Calculations on tetragonal InAlN2 (space group P4/nmm) with PET-MAD-S 1.6 (machine-learned potential) yield an elastic stiffness constant C11 of 437.3 GPa, an elastic stiffness constant C12 of 58.24 GPa, an elastic stiffness constant C13 of 135.6 GPa, an elastic stiffness constant C33 of 279.0 GPa and an elastic stiffness constant C44 of -84.60 GPa. With LDA, we obtain for spinel ZnIn2O4 (space group Fd-3m) an atomic volume of 12 Å^3/atom.